A sheet of InGaSe2 was studied in SCAN (remark: doubtful: the cell isn't fully relaxed), where its VBM depth below vacuum equals 6.3 eV.
Within DFT (PBE), LiGaF<sub>4</sub> (#166) (on the lattice of LiInF4) is found to have a ⟨d<sub>NN</sub>⟩ of 2.081 Å and a mean distance d<sub>avg</sub> of the 8 nearest atoms from the Ga site of 2.167 Å.
Within SCAN, GeNbAsO<sub>6</sub> (#149) is found to have a direction-averaged hole mass m<sub>h</sub> (harmonic mean) of 0.579 m_e.
Within PBE0, HfZrO4 (P21/m) is found to have a theoretical band-gap energy of 6.9 eV.